Simulation summary

Compound; Symmetry; Case; Method; Remark; Result
InGaZnO4; P2/m; Zn on Ga's site next to a vacancy of O, Ga and Zn ordered in rows, charge 0, spin 1/2, on the O site with 2 Ga and 2 Zn at a mean 1.99 Å, about Cs symmetry; PBEsol on HSE06 geometries; this charge is never the stable one; "total gallium spin population 0.05 electrons; total indium spin population 0.04 electrons; total oxygen spin population 0.45 electrons; total zinc spin population 0.45 electrons"
the reaction Al(CH3)3* → Al(CH3)2* + CH3* on Al-terminated γ-TiAl(110) precovered with 8.8 CH3 per nm²; -; 1.37 nm² cell; harmonic transition-state theory on r2SCAN+rVV10//rev-vdW-DF2; "the same calculation in rev-vdW-DF2 missed its lab check on clean surfaces' barriers; the layer has a lower arrangement that the search missed; the saddle has no imaginary mode on a rigid slab; the surface itself rearranges; the layer rearranges into a higher form than its reference, and a lower one may exist; the search may have missed a lower arrangement of the layer; may include a further rebuilding of the surface; the layer is metastable; the slab's lower magnetic state isn't used; may be too fast, as any rise to the separated fragments isn't counted"; common logarithm of the reaction probability per surface collision from the gas phase at 300 °C, layer blocking not included -17.3
atomic F adsorbed on Ru/Si-terminated CsCl-type RuSi(110) precovered with 4.1 F per nm²; -; 0.97 nm² cell; optB88-vdW//rev-vdW-DF2; the same calculation in rev-vdW-DF2 missed its lab check on clean surfaces; "adsorbate binding energy (negative = attractive) -4.58 eV; change in adsorption energy relative to the clean surface (positive = weaker binding) 0.22 eV"
clean (100) facet of the cubic polymorph of TaN (distorted structure); -; "C atom (bonded to H and 2 C, and to Ta of the surface; one of 2 alike) of intact adsorbed thiophene, surface coverage 0.65 nm⁻²"; PBEsol ΔSCF on r2SCAN+rVV10 geometries; "its lab check passed, but had no case like this; the thin slab distorts; the surface is metastable, as it has a lower form; the slab is probably too thin, so it may be 0.4 eV off"; C 1s BE (vs. E_F, one-point calibration to experiment) 284.82 eV
Cu2Al3; P-3m1; free-standing 0.43 nm diameter [0001] nanowire, 5 atoms per repeat, as Al3Cu2; RPBE on rescaled r2SCAN geometries; this method missed its lab check on elements' work functions; workfunction ϕ 3.91 eV
wurtzite ZnO; P63mc; interstitial B, charge +3, no free-carrier scattering, 1e20 defects/cm³, averaged over directions; HSE06 (partly with r2SCAN force constants) + T-matrix and Boltzmann transport; "the same calculation in r2SCAN missed its lab check on dopants that give free carriers; the defect's scattering is probably a little low; rough, as an atom is too loosely held to be harmonic"; phonon thermal conductivity at 300 K including only the defect's force-constant perturbation and not its mass 18.1 W/m-K
amorphous Ga2O3; -; O atom (bonded to 3 Ga at 1.81 to 1.97 Å) (the higher in coupling of 2 such), defect-free, quenched sample 7; HSE06 on r2SCAN geometries; "such values missed their lab check; a learned potential made the glass"; ¹⁷O NMR quadrupolar coupling parameter C_Q 4.77 MHz
bixbyite In₂O₃; Ia3̄; Hf-for-In substitution adjacent to an O interstitial, charge 0, spin 1/2, on the In site with 6 O at a mean 2.19 Å, about C1 symmetry, nucleus: In with 6 O at 2.13 to 2.27 Å, 3.11 Å from the atom with the most spin; HSE06; this charge is never the stable one; "quadrupolar coupling constant C_Q of ¹¹⁵In 171 MHz; η_EFG 0.07; integrated spin magnetization in the atom's Voronoi volume -0.003 electrons; l = 0 projected spin population in the atom's PAW sphere -0.002 electrons; PAW-sphere p spin population of the atom -0.002 electrons"
amorphous indium-zinc oxide (5:1 In:Zn); -; "Zn atom (neighbours O at 1.87, 1.92, 1.96 and 2.21 Å; nearest metal Zn at 2.60 Å; 2.49 Å from the defect) at an O vacancy (charge +2; the missing O was bonded to 1 In and 2 Zn; nearest metals In at 2.2 Å, Zn at 2.3 Å, Zn at 2.5 Å, In at 3.2 Å and In at 3.7 Å)"; r²SCAN; "not checked against measurements; a learned potential made the glass; without the cell's charged background, about 0.2 eV higher per unit of positive charge; with the core hole its sign may differ"; "initial-state Zn 1s binding energy relative to the average for zinc in the defect-free film 0.55 eV; Zn 1s binding energy shift in the initial-state approximation, relative to the same atom without the defect 0.98 eV"
Co; P6₃/mmc; He hopping between interstitial positions, ferromagnetic state, highest-energy saddle for three-dimensional migration, He–Co coordination number 3; RPBE; -; "minimum He-Co distance 1.72 Å; distance between the He atom and the closest Co site of the perfect lattice 1.46 Å; site-to-site distance d for the He jump 1.47 Å"
amorphous gallium-zinc oxide (1:1 Ga:Zn); -; metal with the most spin at an O vacancy (charge +1); r²SCAN; "not checked against measurements; a learned potential made the glass; this method's Ga and In couplings were 30 to 70% too small in two measured radicals; the isotropic part lacks core polarization; such forms are almost never the stable ones; some sites may ionize in a larger cell; some sites aren't minima in HSE06"; "average Fermi contact coupling A_iso of ⁶⁹Ga over the 28 sites where that is Ga 2038 MHz; minimum isotropic hyperfine coupling constant of ⁶⁹Ga over 28 sites where that is Ga 804 MHz; highest isotropic hyperfine constant a_iso for ⁶⁹Ga of 28 sites where that is Ga 4176 MHz; spread (1σ) of the ⁶⁹Ga Fermi contact coupling constant over 28 sites where that is Ga 881 MHz"
ordered In₀.₂₅Al₀.₇₅P; P4̄3m; Ni interstitial, chemically ordered alloy; DD-RSH-CAM; -; "nearest-neighbour Ni–P distance, charge state +2 2.35 Å; nearest-neighbour Ni–P distance, charge state +1 2.36 Å"
Mg_Ti in C49-TiSi₂(021) (Si termination, site depth 4.5 Å); -; a < c < b axis convention; RPBE on rescaled rev-vdW-DF2 geometries; "the same calculation in rev-vdW-DF2 missed its lab check on pure metals; the real surface would probably be partly covered by its own adatoms"; E_f(Mg_Ti) with respect to solid Mg and Ti 2.81 eV
Si vacancy near the Si₂N₂O/Si(001) interface; -; 2.3 Å into the Si from interface 1, Si coordination 4; HISS; "one site in one model; one charge is only metastable; a nearby site is lower; a lower state of another sort isn't counted; includes a wider rearrangement of the stack; the same calculation in HSE06 missed its lab check"; thermodynamic transition level ε(0/-1) relative to the Si valence band maximum 1.73 eV
a-HfO₂ on a-In₃GaZn₂O₈; -; "O atom (bonded to 3 Ga at 1.87 to 2.00 Å and 1 Zn at 2.29 Å; 2.5 Å from the defect's centre; 4.9 Å into the amorphous In3GaZn2O8 from the interface) at an O vacancy with added F (charge +1; 2.8 Å into the amorphous In3GaZn2O8 from the interface) in a stack"; HSE06 ΔSCF; "atoms' shifts narrowly missed their lab check; one small model of the interface"; oxygen 1s binding energy minus its average over the interior of the amorphous In₃GaZn₂O₈ lacking the defect 1.30 eV
a 4-atom Ag cluster on monolayer MoSe2; -; unreacted with the surface; r2SCAN+rVV10; this method missed its lab check; flat-lying to heaped or upright conversion energy -0.16 eV
BiSbTe₃; P2/m; Mg interstitial, chemically ordered alloy; HSE06; -; nearest-neighbour Mg–Te distance, charge state +2 2.92 Å
gaseous PtO2; -; name: platinum dioxide; binary-encounter-Bethe (BEB) theory on G0W0 levels//ωB97X-D3(BJ); not checked against measurements; "total ionisation cross section σ_ion for 100 eV electrons 8.05 Å²; total ionisation cross section σ_ion for 200 eV electrons 6.91 Å²; total ionisation cross section σ_ion for 500 eV electrons 4.34 Å²; total ionisation cross section σ_ion for 1000 eV electrons 2.71 Å²"
Ta; P42/mnm; He migration by the interstitial mechanism, in the slowest direction, nearly isotropic; PBEsol + harmonic transition-state theory on rescaled r2SCAN geometries and vibrations; not checked against measurements; "log10 of the diffusion coefficient in m²/s at 100 °C -13.2; log10 of the diffusion coefficient in m²/s at 400 °C -10.0; log10 of the diffusion coefficient in m²/s at 800 °C -8.7; diffusion activation energy Q (from the slope of the Arrhenius plot at 400 °C) 0.52 eV; log10 D_0 (D_0 in m²/s, T = 400 °C) -6.1"
a-HfO₂ (6.7 OH/nm²); -; "O atom (bonded to C; one of 2 alike) of intact adsorbed Co(CO)3(NO), surface coverage 0.84 nm⁻²"; r2SCAN+rVV10; one small patch, and a learned potential made the glass; "length of the O–C bond 1.14 Å; vertical distance above the highest heavy atom of the adsorbate-free surface 2.1 Å"
rock salt GaN with P on 4.17% of the anion sites; -; fully relaxed Ga₄₈P₂N₄₆ supercell; LDA; not checked against measurements; a lattice parameter 4.343 Å
zb-AlN:Fe with Fe on 16.7% of cation sites; -; fully relaxed, single Al₄₀Fe₈N₄₈ SQS; r2SCAN+rVV10; an electronic state is unsure; "average volume per cation 21.22 Å3; total magnetic moment of the cell (spin only, ferromagnetic initialization) 40 μB"
wurtzite Al0.67Sc0.33N with Y on 16.7% of the cation sites; -; (0001) film at +3% biaxial strain, one quasi-random Al24Sc16Y8N48 cell, uniform polarization reversal through the layered hexagonal structure; r2SCAN+rVV10; -; "P_s = ΔP/2 along the c axis 64.0 μC/cm²; mean anion shift relative to the cation sublattice 0.633 Å; effective charge per anion over the polarization reversal path -3.21 e"
orthorhombic Sb₂Se₃; Pnma; Nb-for-Sb substitution, 4c Wyckoff site, 6 Se neighbors, mean distance 2.95 Å; r2SCAN+rVV10; this charge state isn't settled; "nearest-neighbour Nb–Se distance, charge state +2 2.60 Å; Nb dopant offset from the lattice site at q = +2 0.65 Å; nearest-neighbour Nb–Se distance, charge state +1 2.68 Å; Nb dopant offset from the lattice site at q = +1 0.46 Å; nearest-neighbour Nb–Se distance, charge state 0 2.72 Å; Nb dopant offset from the lattice site at q = 0 0.47 Å"